Calculated properties

With MACE-MPA-0 (machine-learned potential), we obtain for MnPtNiGe (F-43m) an elastic constant C11 of 129.1 GPa, an elastic constant C12 of 170.0 GPa and an elastic constant C44 of 27.83 GPa.
Calculations on PtNiSi (F-43m) with MACE-MPA-0 (machine-learned potential) (remark: doubtful: the cell is unstable against strain in DFT) yield an elastic constant C11 of 135.6 GPa, an elastic constant C12 of 159.6 GPa and an elastic constant C44 of -65.73 GPa.
With SevenNet-l3i5 (machine-learned potential), we obtain for RuSi2 (Fm-3m) (on the lattice of CoSi2) an elastic constant C11 of 156.4 GPa, an elastic constant C12 of 218.8 GPa and an elastic constant C44 of -80.50 GPa.
With MACE-MPA-0 (machine-learned potential), we obtain for LiBiO3 (R-3) an elastic constant C11 of 149.6 GPa, an elastic constant C12 of 69.43 GPa, an elastic constant C13 of 13.41 GPa, an elastic constant C33 of 71.79 GPa and an elastic constant C44 of 0.64 GPa.
Calculations on CuAl (Pm-3m) (on the lattice of NiAl) with GGA-PBE (remark: doubtful) yield an elastic constant C11 of 176.3 GPa.
With EAM (force field), we obtain for TiMoAl (F-43m) an elastic constant C11 of 68.93 GPa, an elastic constant C12 of 71.71 GPa and an elastic constant C44 of -7.42 GPa.
Calculations on NiO2 (R-3m) with PET-OMat-S+D3(BJ) (machine-learned potential) yield an elastic constant C11 of 297.5 GPa, an elastic constant C12 of 42.12 GPa, an elastic constant C13 of 14.09 GPa, an elastic constant C33 of 24.32 GPa and an elastic constant C44 of -2.98 GPa.
With GGA-PBEsol, we obtain for Li2AgSb (Fm-3m) (remark: doubtful: differences from other cells or methods may come from unequal k-meshes, smearings or other settings) an elastic constant C11 of 42.66 GPa, an elastic constant C12 of 53.13 GPa and an elastic constant C44 of 46.74 GPa.
With PET-OMat-S+D3(BJ) (machine-learned potential), we obtain for AsAlN2 (P3m1) (remark: doubtful: the cell is unstable against strain in DFT) an elastic constant C11 of 266.5 GPa, an elastic constant C12 of 132.8 GPa, an elastic constant C13 of 23.88 GPa, an elastic constant C33 of 63.54 GPa and an elastic constant C44 of -29.57 GPa.
Calculations on HfGeO4 (R-3m) with SevenNet-l3i5 (machine-learned potential) yield an elastic constant C11 of 291.8 GPa, an elastic constant C12 of 184.6 GPa, an elastic constant C13 of 199.3 GPa, an elastic constant C33 of 230.4 GPa and an elastic constant C44 of 167.6 GPa.
With MACE-MPA-0+D3(BJ) (machine-learned potential), we obtain for La2Ag2Hf3O10 (I4/mmm) an elastic constant C11 of 269.9 GPa, an elastic constant C12 of 48.83 GPa, an elastic constant C13 of 77.04 GPa, an elastic constant C33 of 150.4 GPa and an elastic constant C44 of -18.12 GPa.
Calculations on VCl (Fm-3m) with PET-OMat-S (machine-learned potential) (remark: not the ground state) yield an elastic constant C11 of 93.50 GPa, an elastic constant C12 of 39.70 GPa and an elastic constant C44 of -4.81 GPa.
Calculations on Ni3Pd (Fm-3m) with MACE-MPA-0 (machine-learned potential) (remark: doubtful: the cell is unstable against strain in DFT) yield an elastic constant C11 of 148.5 GPa, an elastic constant C12 of 191.2 GPa and an elastic constant C44 of 113.2 GPa.
With SevenNet-0 (machine-learned potential), we obtain for ScLuO3 (P3m1) an elastic constant C11 of 258.6 GPa, an elastic constant C12 of 169.1 GPa, an elastic constant C13 of 114.7 GPa, an elastic constant C33 of 168.9 GPa and an elastic constant C44 of 73.39 GPa.
Calculations on MgAu2C2 (P-3m1) with PET-OMat-S (machine-learned potential) yield an elastic constant C11 of 155.4 GPa, an elastic constant C12 of 140.7 GPa, an elastic constant C13 of 65.10 GPa, an elastic constant C33 of 140.9 GPa and an elastic constant C44 of 21.31 GPa.
Calculations on RuNi2Al (Fm-3m) with PET-OMat-S (machine-learned potential) yield an elastic constant C11 of 155.9 GPa, an elastic constant C12 of 216.7 GPa and an elastic constant C44 of 97.48 GPa.
Calculations on Ag3NiAl4 (R3) with EAM (force field) yield an elastic constant C11 of 49.82 GPa, an elastic constant C12 of 113.6 GPa, an elastic constant C13 of 75.85 GPa, an elastic constant C33 of 118.3 GPa and an elastic constant C44 of -17.74 GPa.
Calculations on Al3Sn (Pm-3n) with MACE-MPA-0 (machine-learned potential) (remark: doubtful: the cell is unstable against strain in DFT) yield an elastic constant C11 of 82.25 GPa, an elastic constant C12 of 34.64 GPa and an elastic constant C44 of -35.03 GPa.
Calculations on ordered K0.5Li0.5Se (P6_3/mmc) with GGA-PBEsol (remark: doubtful: the cell is unstable against strain in DFT) yield an elastic constant C11 of 32.92 GPa, an elastic constant C12 of 17.72 GPa, an elastic constant C13 of 15.26 GPa, an elastic constant C33 of 43.03 GPa and an elastic constant C44 of -176.9 GPa.
With PET-MAD-S 1.6 (machine-learned potential), we obtain for Si5C4Ge (R3m) an elastic constant C11 of 318.5 GPa, an elastic constant C12 of 86.61 GPa, an elastic constant C13 of 1.29 GPa, an elastic constant C33 of 102.5 GPa and an elastic constant C44 of -27.77 GPa.
Calculations on delafossite CuInO2 with AM05 yield an elastic constant C11 of 167.5 GPa, an elastic constant C12 of 72.98 GPa, an elastic constant C13 of 102.9 GPa and an elastic constant C33 of 320.6 GPa.
Calculations on WSiO4 (F-43m) with GGA-PBEsol (remark: doubtful: the cell is unstable against strain in DFT) yield an elastic constant C11 of 75.26 GPa, an elastic constant C12 of 142.2 GPa and an elastic constant C44 of 11.66 GPa.
With PET-OMat-S (machine-learned potential), we obtain for Fe5Co2Pt2Mn (P4/mmm) an elastic constant C11 of 235.9 GPa, an elastic constant C12 of 116.2 GPa, an elastic constant C13 of 177.3 GPa, an elastic constant C33 of 125.8 GPa and an elastic constant C44 of 104.7 GPa.
With rev-vdW-DF2, we obtain for ZnSn3O4 (P4mm) (remark: doubtful: the cell is unstable against strain in DFT) an elastic constant C11 of 94.32 GPa, an elastic constant C12 of 84.28 GPa, an elastic constant C13 of 12.10 GPa, an elastic constant C33 of 21.93 GPa and an elastic constant C44 of -9.21 GPa.
Calculations on BaO (P4/nmm) with optB88-vdW (remark: doubtful: the cell is unstable against strain in DFT) yield an elastic constant C11 of 54.00 GPa, an elastic constant C12 of 130.7 GPa, an elastic constant C13 of 16.39 GPa, an elastic constant C33 of 69.70 GPa and an elastic constant C44 of 16.39 GPa.
With AM05, we obtain for As2O3 (P-3m1) an elastic constant C11 of 189.7 GPa, an elastic constant C12 of 138.4 GPa, an elastic constant C13 of 125.5 GPa, an elastic constant C33 of 170.9 GPa and an elastic constant C44 of 13.40 GPa.
With MACE-MPA-0 (machine-learned potential), we obtain for AgCoOS (R3m) an elastic constant C11 of 126.7 GPa, an elastic constant C12 of 74.21 GPa, an elastic constant C13 of 74.03 GPa, an elastic constant C33 of 124.6 GPa and an elastic constant C44 of -47.61 GPa.
With SevenNet-0 (machine-learned potential), we obtain for fcc Cr (remark: doubtful: the cell is unstable against strain in DFT) an elastic constant C11 of 116.4 GPa, an elastic constant C12 of 174.2 GPa and an elastic constant C44 of -12.94 GPa.
With MACE-MPA-0 (machine-learned potential), we obtain for Al4NAsSb2 (R3m) an elastic constant C11 of 23.37 GPa, an elastic constant C12 of 96.89 GPa, an elastic constant C13 of 52.57 GPa, an elastic constant C33 of 137.1 GPa and an elastic constant C44 of 25.34 GPa.
With PET-OMat-S (machine-learned potential), we obtain for TiWAl (P-6m2) an elastic constant C11 of 316.4 GPa, an elastic constant C12 of 103.9 GPa, an elastic constant C13 of 81.55 GPa, an elastic constant C33 of 372.5 GPa and an elastic constant C44 of -7.08 GPa.
Calculations on rock-salt MoN (Fm-3m) (using the TiN cell parameters) with PET-MAD-S 1.6 (machine-learned potential) yield an elastic constant C11 of 699.5 GPa, an elastic constant C12 of 169.0 GPa and an elastic constant C44 of -64.18 GPa.
With GGA-PBE, we obtain for KAgO (F-43m) (remark: doubtful: the cell is unstable against strain in DFT) an elastic constant C11 of 92.10 GPa, an elastic constant C12 of 16.65 GPa and an elastic constant C44 of -149.4 GPa.